| formula | symmetry | system | theory | work function [eV] |
|---|---|---|---|---|
| Sc3In2Se6 | - | (010) slab, ~12 Å thick, indexed on the ordered crystal's axes, outermost In replaced by Al | HSE | 5.32 |
| Ca3InO(11-20) surface | P6_3/mmc | 10.2 Å thick layer | HSE | 3.39 |
| TaSe3 | P2_1/m | atomically thin sheet, 2L | mBEEF | 5.39 |
| MoIr2Co | I4/mmm | (100) surface, 5.7 Å film | vdW-DF-cx | 4.77 |
| D019 WIr3(10-10) surface | - | 9.5 Å thick layer | GGA-PBEsol | 5.15 |
| SrAuAs(100) surface | I4_1md | 8.8 Å thick layer | BEEF-vdW | 3.44 |
| LaNbSi3(11-20) surface | P6_3/mmc | 12.4 Å thick layer | r²SCAN | 4.33 |
| Zr2TiAl3(10-10) surface | P6_3/mmc | 14.0 Å thick layer | r2SCAN+SOC | 3.87 |